Calculated properties

single Pt adatom on the Mo(110) surface / GGA-PBEsol (remark: the same calculation in r2SCAN+rVV10 missed its lab check on barriers) / hopping diffusion barrier in the easiest direction 0.586 eV
a single Cu adatom on Ru(0001) with Ta in a quarter of its top layer / GGA-PBEsol (remark: not checked against measurements; the added element's arrangement is assumed) / hopping diffusion barrier in the easiest direction 0.358 eV
adsorbed Mo monomer on compressively strained Cu(100) (3%, biaxial) / r2SCAN+rVV10 (remark: not checked against measurements) / hopping diffusion barrier in the easiest direction 0.374 eV
a single W adatom on one layer of pseudomorphic Mo on W(110) / GGA-PBEsol (remark: not checked against measurements; the added element's arrangement is assumed) / hopping diffusion barrier in the easiest direction 0.747 eV